orthorhombic BaBiCuSe3 in Cmcm, orthorhombic by MACE-MPA-0 (machine-learned potential) -> volume per atom 27.6 Å³ per atom